Mg4CdSe5 in I-4; DFT-r2SCAN; crystal density 3.75 g cm⁻³; energy relative to competing phases 5 meV atom⁻¹; cohesive energy (E_coh) 3.38 eV/atom